Simulation summary

TiV<sub>4</sub> (space group P4<sub>2</sub>/mnm) by r²SCAN → V–V nearest-neighbor distance 2.38 angstrom, shortest Ti–V bond length 2.61 angstrom
SrFeGe (space group P4/nmm) by r2SCAN+rVV10 → shortest Fe–Ge bond length 2.55 angstrom, shortest Sr–Fe bond length 3.19 angstrom
HfZr<sub>2</sub>Ru<sub>5</sub>B<sub>2</sub> (space group P4/mbm) by r²SCAN → shortest Ru–B bond length 2.21 angstrom, shortest Hf–Ru bond length 2.70 angstrom, shortest Zr–B bond length 2.72 angstrom
Ti<sub>10</sub>Ni<sub>9</sub>Sb<sub>10</sub> (space group P1) by r²SCAN → shortest Ti–Ni bond length 2.49 angstrom, shortest Ni–Sb bond length 2.51 angstrom
ScRhGa<sub>2</sub> (space group Cmcm) by r²SCAN → shortest Rh–Ga bond length 2.53 angstrom, shortest Sc–Rh bond length 2.73 angstrom
PrAl3(BO3)4 (space group C2/c) by r²SCAN → shortest B–O bond length 1.36 angstrom, shortest Al–O bond length 1.84 angstrom, shortest Pr–O bond length 2.39 angstrom
BaCaN (space group R3m) by r2SCAN+rVV10 → shortest Ca–N bond length 2.49 angstrom, shortest Ba–N bond length 2.66 angstrom
C<sub>9</sub>H<sub>7</sub>N<sub>5</sub> (space group P-1) by r2SCAN+rVV10 → shortest C–H bond length 1.08 angstrom, shortest C–N bond length 1.16 angstrom, N–N nearest-neighbor distance 1.31 angstrom, C–C nearest-neighbor distance 1.38 angstrom
ScAg<sub>2</sub>Zn<sub>9</sub> (space group R-3m) by r²SCAN → Zn–Zn nearest-neighbor distance 2.50 angstrom, shortest Ag–Zn bond length 2.85 angstrom, shortest Sc–Zn bond length 2.93 angstrom
MnCoPd<sub>6</sub> (space group P4/mmm) by r²SCAN → shortest Co–Pd bond length 2.72 angstrom, Pd–Pd nearest-neighbor distance 2.72 angstrom, shortest Mn–Pd bond length 2.73 angstrom
Zr2MnAu (space group P4/mmm) by r²SCAN → shortest Zr–Mn bond length 2.93 angstrom, shortest Zr–Au bond length 3.00 angstrom
TiVMn<sub>2</sub> (space group P4/mmm) by r²SCAN → shortest V–Mn bond length 2.55 angstrom, shortest Ti–Mn bond length 2.64 angstrom
Sr<sub>2</sub>NiSi (space group Amm2) by r²SCAN → shortest Ni–Si bond length 2.25 angstrom, shortest Sr–Ni bond length 3.05 angstrom, shortest Sr–Si bond length 3.07 angstrom
Rb<sub>2</sub>Sr<sub>2</sub>TeO<sub>6</sub> (space group C2/m) by r²SCAN → shortest Te–O bond length 1.96 angstrom, shortest Sr–O bond length 2.49 angstrom, shortest Rb–O bond length 2.84 angstrom
BaCa<sub>5</sub>Ag<sub>2</sub> (space group Immm) by r²SCAN → shortest Ca–Ag bond length 3.11 angstrom, shortest Ba–Ag bond length 4.06 angstrom
Ba<sub>3</sub>NiSb<sub>2</sub>O<sub>9</sub> (space group P-3m1) by r2SCAN+U → shortest Sb–O bond length 1.95 angstrom, shortest Ni–O bond length 2.11 angstrom, shortest Ba–O bond length 2.86 angstrom
Pd<sub>6</sub>AuH<sub>3</sub> (space group P1) by r²SCAN → shortest Pd–H bond length 1.75 angstrom, shortest Pd–Au bond length 2.81 angstrom
IrSe<sub>2</sub> (space group P-1) by r2SCAN+rVV10 → shortest Ir–Se bond length 2.44 angstrom
LaAtBr (space group Cmcm) by r2SCAN+rVV10 → shortest La–Br bond length 3.17 angstrom, shortest La–At bond length 3.43 angstrom
La<sub>2</sub>PdZn<sub>4</sub>Si<sub>3</sub> (space group P-4m2) by r²SCAN → shortest Zn–Si bond length 2.45 angstrom, shortest Pd–Zn bond length 2.51 angstrom, shortest La–Si bond length 3.22 angstrom
Mg2BiH (space group Pnma) by r²SCAN → shortest Mg–H bond length 1.90 angstrom, shortest Mg–Bi bond length 2.95 angstrom
K<sub>2</sub>MgHF<sub>3</sub> (space group Immm) by r²SCAN → shortest Mg–H bond length 1.95 angstrom, shortest Mg–F bond length 1.99 angstrom, shortest K–F bond length 2.64 angstrom
VCoRuAl (space group F-43m) by r²SCAN → shortest Co–Al bond length 2.54 angstrom, shortest V–Co bond length 2.54 angstrom, shortest V–Ru bond length 2.54 angstrom
CaGa<sub>2</sub> (space group Imma) by r²SCAN → Ga–Ga nearest-neighbor distance 2.61 angstrom, shortest Ca–Ga bond length 3.07 angstrom